Calculated properties

Task: estimate the DD-PBE0 on HSE06 geometries result for a substitutional nickel atom (NiC) in C in Fd-3m (charge +1, spin 1/2, about C2v symmetry, nucleus: C with 4 C at 1.53 to 1.55 Å, 3.84 Å from the atom with the most spin, mean of 4 alike).
Answer: isotropic ¹³C hyperfine coupling a 11.7 MHz, axial ¹³C hyperfine coupling b (A∥ = a + 2b) 2.19 MHz and net spin on the atom (in its Voronoi cell) 0.015 electrons